α-cristobalite SiO2(101) with 4.9 single silanols per nm², C atom (bonded to 2 H and 2 C; one of 2 alike) of intact adsorbed Mg(EtCp)2, coverage 0.61 per nm²; HSE06 ΔSCF on r2SCAN+rVV10 geometries (remark: not checked against measurements); core-level C 1s binding-energy shift (relative to C bonded to 2 H and 2 C in gaseous Mg(EtCp)2) -0.90 eV
hydroxylated (0001) surface of α-Al2O3 with a bridging OH density of 15.3 nm⁻², C atom (in C3H7AlO; bonded to H, O and 2 C) of the adsorbed product of the step O-H* + O-AlMe(OiPr)* → (O)2Al(OiPr)* + CH4 (earlier: AlMe2(OiPr) monomer binds at O-H and loses Me as CH4), coverage 0.73 per nm²; PBEsol ΔSCF on r2SCAN+rVV10 geometries (remark: not checked against measurements; the product may have lower forms); core-level C 1s binding-energy shift (relative to C bonded to H, O and 2 C in gaseous AlMe2(OiPr)) -1.19 eV
Mo(110) (clean surface), C atom (in C10H14CuO4; bonded to O and 2 C, and to 2 Mo of the surface) of the adsorbed product of the step Cu(acac)2 → Cu(acac)* + acac*, coverage 0.89 per nm²; RPBE ΔSCF on r2SCAN+rVV10 geometries (remark: not checked against measurements; the product may have lower forms); core-level C 1s binding-energy shift (relative to C bonded to 4 H in gaseous CH4, after adding the adsorbate-free surface's work function) -0.86 eV
Ir(111) (clean surface), C atom (bonded to 3 H and C; C-C 1.52 Å; 2.9 Å above the adsorbate-free surface's top heavy atom) of intact adsorbed AlEt3, coverage 0.98 per nm²; RPBE ΔSCF on r2SCAN+rVV10 geometries (remark: not checked against measurements; partly dissociated, with a bond stretched by over 18%); core-level C 1s binding-energy shift (relative to C bonded to 3 H and C in gaseous AlEt3, after adding the adsorbate-free surface's work function) -0.88 eV